[HSE] orthorhombic strontium dialuminate (space group No. 62): theoretical VBM–CBM gap = 5.75 eV; vs experiment: SrAl4O7 (C2/c): optical gap 5.11 eV (powder, doped with 15% Dy3+, combustion synthesis, UV absorption)
[r2SCAN+rVV10] monoclinic ZrW4O12 (space group No. 14): theoretical VBM–CBM gap = 0.70 eV
[DD-r2SCANH with spin-orbit coupling] Rb2AgNbSe4 (space group Fddd): theoretical VBM–CBM gap = 3.38 eV
[HSE06+D3] GaSeCl (space group Pnnm): theoretical VBM–CBM gap = 3.76 eV